With r2SCAN, we obtain for Ru substituting for Sc at the coincidence interface of Al3Sc(111) with Ru(0001) (minimum-energy site, one solute / 0.87 nm², 3:13 surface supercell match, θ = 16.1°, Ru strains 2.7% and 2.7%) (remark: an idealized interface, with no sites tried inside the Ru) a shortest Ru-Al distance from the solute of 2.57 Å, a shortest Ru-Ru distance from the solute of 2.97 Å, a Bader charge of the Ru solute of -2.72 e and a Voronoi volume of the Ru solute of 15.0 Å³.